Formula & Symmetry & Case & Method & Remark & Result \\
\hline
In2Al3P4Sb & R3m & biaxially strained by +2% in the (11-20) plane, cell otherwise fixed & mBEEF & - & calculated minimum direct band gap 0.789 eV \\
TaW3Mo2 & Cmm2 & - & PBEsol & - & calculated energy band gap 0.0 eV \\
Mg2Zn2S3Te & P3m1 & - & r2SCAN & - & harmonic mean of the directional hole effective masses 0.456 m_e \\
Pt2Al3 & I4/mmm & keeping the Ru2Al3 lattice & HSEsol & without LO-TO splitting & highest optical phonon frequency at Γ 404 cm⁻¹ \\